DFT results

1. bare TiN(100), reaction Mo(PhEt)2 → C16H19Mo* + H* (by C-H scission, on the surface's metal atoms; Mo(PhEt)2 = bis(ethylbenzene)molybdenum) at a full inhibitor layer of butylphosphonic acid (bound by BuPO3H2 → PC4H10O3* + ½ H2; 5.6 per nm²), less one molecule per cell,, 1.78 nm² cell, gas at 10 Pa: transition-state theory on optB88-vdW//r2SCAN+rVV10 (remark: not checked against measurements; from a constrained structure, not a true saddle; its electronic state is in doubt; with estimated vibrations) Arrhenius activation energy of the reaction from the adsorbed state (250 °C) 3.17 eV, log10 of the rate constant of the reaction from the adsorbed state in s⁻¹ (250 °C) -17.7
2. clean (110) facet of W, reaction Mo(C6H6)2 → C12H11Mo* + H* (by C-H scission) at a full inhibitor layer of bis(dimethylamino)dimethylsilane (bound by SiMe2(NMe2)2 → SiC4H12N* + C2H6N*; 1.3 per nm²), less one molecule per cell,, 1.48 nm² cell, gas at 10 Pa: transition-state theory on r2SCAN+rVV10 (remark: not checked against measurements; with estimated vibrations) Arrhenius activation energy of the reaction from the adsorbed state (250 °C) 0.35 eV, log10 of the prefactor of the reaction from the adsorbed state in s⁻¹ (250 °C) 13.1, log10 of the rate constant of the reaction from the adsorbed state in s⁻¹ (250 °C) 9.7, log10 of the reverse rate constant in s⁻¹ (250 °C) 6.8
3. bare Ru(0001), reaction AlMe2(OiPr) → AlMe(OiPr)* + Me* (AlMe2(OiPr) = isopropoxodimethylaluminium) at a full inhibitor layer of bis(dimethylamino)dimethylsilane (bound by SiMe2(NMe2)2 → SiC6H17N2* + ½ H2; 1.9 per nm²), 1.57 nm² cell, gas at 10 Pa: transition-state theory on rev-vdW-DF2//r2SCAN+rVV10 (remark: not checked against measurements; from a constrained structure, not a true saddle; the inhibitors move aside, over an unknown barrier; the top may be a constrained point on the way into the layer; with estimated vibrations) Arrhenius activation energy of the reaction from the adsorbed state (250 °C) 0.80 eV, log10 of the rate constant of the reaction from the adsorbed state in s⁻¹ (250 °C) 5.4, log10 of the reverse rate constant in s⁻¹ (250 °C) 7.4, log10 of the forward rate per site in s⁻¹, ignoring the reverse reaction (250 °C) 0.0
4. amorphous Si3N4 with 4.3×10¹⁴ cm⁻² NH2 and 4.3×10¹⁴ cm⁻² NH, reaction N-H* + Ru(EtCp)(dmpd) → N-Ru(EtCp)* + Hdmpd (Ru(EtCp)(dmpd) = (2,4-dimethylpentadienyl)(ethylcyclopentadienyl)ruthenium) at a full inhibitor layer of butanal (bound by butanal → C4H8O*; 0.9 per nm²), 1.16 nm² cell, gas at 10 Pa: transition-state theory on optB88-vdW//r2SCAN+rVV10 (remark: not checked against measurements; crowded by its periodic images; from a constrained structure, not a true saddle; its edge-sharing tetrahedra may be unusually reactive; one patch of a glass that a learned potential made; the slab has a lower form; with estimated vibrations) Arrhenius activation energy of the reaction from the adsorbed state (250 °C) 1.45 eV, log10 of the rate constant of the reaction from the adsorbed state in s⁻¹ (250 °C) 0.3
5. a-SiO2 with an OH site density of 4.1 sites/nm², reaction [C4H9O3P]H* + Ru(EtCp)(dmpd) → [C4H9O3P]Ru(EtCp)* + Hdmpd (Ru(EtCp)(dmpd) = (2,4-dimethylpentadienyl)(ethylcyclopentadienyl)ruthenium) at a full inhibitor layer of butylphosphonic acid (bound by BuPO3H2 + OH* → PC4H10O3* + H2O; 3.4 per nm²), less one molecule per cell,, 1.45 nm² cell, gas at 10 Pa: transition-state theory on optB88-vdW//r2SCAN+rVV10 (remark: not checked against measurements; from a constrained structure, not a true saddle; one patch of a glass that a learned potential made; the slab has a lower form; with estimated vibrations) Arrhenius activation energy of the reaction from the adsorbed state (250 °C) 0.75 eV, log10 of the rate constant of the reaction from the adsorbed state in s⁻¹ (250 °C) 6.1, log10 of the reverse rate constant in s⁻¹ (250 °C) 2.6, log10 of the reaction probability per collision (250 °C) -2.5
6. a-Al2O3 with an OH site density of 7.2 sites/nm², reaction O-H* + Ta(NMe2)5 → O-Ta(NMe2)4* + HNMe2 (Ta(NMe2)5 = pentakis(dimethylamido)tantalum), 1.11 nm² cell, gas at 10 Pa: transition-state theory on r2SCAN+rVV10 (remark: this method missed its lab check on sticking probabilities; crowded by its periodic images; includes a rearrangement of the surface; one patch of a glass that a learned potential made; other bonds change too; the slab has a lower form) Arrhenius activation energy of the reaction from the adsorbed state (250 °C) 0.29 eV, log10 of the prefactor of the reaction from the adsorbed state in s⁻¹ (250 °C) 15.1, log10 of the rate constant of the reaction from the adsorbed state in s⁻¹ (250 °C) 12.3
7. a-HfO2 with an OH site density of 6.7 sites/nm², reaction [C4H4N]* + HfCl4 → Cl* + [C4H4N]HfCl3 at a full inhibitor layer of pyrrole (bound by pyrrole + OH* → C4H4N* + H2O; 3.3 per nm²), 1.19 nm² cell, gas at 10 Pa: transition-state theory on HSE06-D3(BJ)//r2SCAN+rVV10 (remark: not checked against measurements; from a constrained structure, not a true saddle; one patch of a glass that a learned potential made; the products lie above the transition state; with estimated vibrations) Arrhenius activation energy of the reaction from the adsorbed state (250 °C) 0.51 eV, log10 of the rate constant of the reaction from the adsorbed state in s⁻¹ (250 °C) 8.2, log10 of the reaction probability per collision (250 °C) -0.2
8. a-TiO2 with an OH site density of 4.1 sites/nm², reaction Ru(tmm)(CO)3 → Ru(tmm)(CO)2* + CO (Ru(tmm)(CO)3 = tricarbonyl(trimethylenemethane)ruthenium) at a full inhibitor layer of acetylacetone (enol) (bound by Hacac + OH* → C5H7O2* + H2O; 2.0 per nm²), less one molecule per cell,, 1.46 nm² cell, gas at 10 Pa: transition-state theory on rev-vdW-DF2//r2SCAN+rVV10 (remark: not checked against measurements; from a constrained structure, not a true saddle; one patch of a glass that a learned potential made; with estimated vibrations) Arrhenius activation energy of the reaction from the adsorbed state (250 °C) 1.75 eV, log10 of the rate constant of the reaction from the adsorbed state in s⁻¹ (250 °C) -4.1, log10 of the reverse rate constant in s⁻¹ (250 °C) 6.8, log10 of the reaction probability per collision (250 °C) -16.8